Simulation summary

* gadolinium vanadium oxide GdV₂O₄ (Fddd): r²SCAN+U max. atomic moment 6.83 μ_B, J_s 0.00 T, ferromagnetic stabilization energy relative to the lowest competing magnetic order -66 meV per magnetic atom
* zirconium cobalt tin telluride Zr₂Co₂SnTe (Pmc2₁): r²SCAN+rVV10 (remark: the magnetic order is undecided) max. atomic moment 1.03 μ_B, J_s 0.00 T, magnitude of the spin polarisation of the Fermi-level density of states 0.00 %, ferromagnetic stabilization energy relative to the lowest competing magnetic order -1 meV per magnetic atom
* tantalum vanadium oxide TaVO₄ (P4̄2₁m): r²SCAN+U max. atomic moment 1.54 μ_B, J_s 0.00 T, ferromagnetic stabilization energy relative to the lowest competing magnetic order -2.2 meV per magnetic atom
* intermetallic Fe₄NiPt (P3m1): DFT-r2SCAN max. atomic moment 3.13 μ_B, J_s 2.04 T, magnitude of the spin polarisation of the Fermi-level density of states 74 %, ferromagnetic stabilization energy relative to the lowest competing magnetic order 66 meV per magnetic atom
* nickel platinum oxide NiPtO₂ (Pmna): r²SCAN+U max. atomic moment 1.61 μ_B, J_s 0.00 T, ferromagnetic stabilization energy relative to the lowest competing magnetic order -41 meV per magnetic atom
* nickel molybdenum oxide Ni₃Mo₂O₆ (C2/m): r²SCAN+U max. atomic moment 1.73 μ_B, J_s 0.00 T, ferromagnetic stabilization energy relative to the lowest competing magnetic order -95 meV per magnetic atom
* lithium manganese cobalt antimonide Li₃Mn₄Co₅Sb₄ (P4̄3m): DFT-r2SCAN max. atomic moment 3.64 μ_B, J_s 0.97 T, magnitude of the spin polarisation of the Fermi-level density of states 39 %, ferromagnetic stabilization energy relative to the lowest competing magnetic order 25 meV per magnetic atom
* ZrNbV3Mo (R3m): DFT-r2SCAN (remark: the magnetic order is undecided) max. atomic moment 0.30 μ_B, J_s 0.02 T, magnitude of the spin polarisation of the Fermi-level density of states 5 %, ferromagnetic stabilization energy relative to the lowest competing magnetic order 0.0 meV per magnetic atom
* vanadium nitride V₄N₅ (P6₃/mmc): DFT-PBEsol (remark: the magnetic order is undecided) max. atomic moment 0.12 μ_B, J_s 0.07 T, magnitude of the spin polarisation of the Fermi-level density of states 16 %, ferromagnetic stabilization energy relative to the lowest competing magnetic order 1 meV per magnetic atom
* nickel gallium aluminum oxide NiGaAlO₄ (Imma): r²SCAN+U+rVV10 max. atomic moment 1.67 μ_B, J_s 0.00 T, ferromagnetic stabilization energy relative to the lowest competing magnetic order -7 meV per magnetic atom
* titanium iron silicide Ti₆Fe₁₅Si₇ (R3̄): DFT-r2SCAN (remark: the magnetic order is undecided) max. atomic moment 2.92 μ_B, J_s 0.15 T, magnitude of the spin polarisation of the Fermi-level density of states 100 %, ferromagnetic stabilization energy relative to the lowest competing magnetic order -1 meV per magnetic atom
* NiZnGe₂O₆ (R3): r²SCAN+U max. atomic moment 1.70 μ_B, J_s 0.00 T, ferromagnetic stabilization energy relative to the lowest competing magnetic order -2 meV per magnetic atom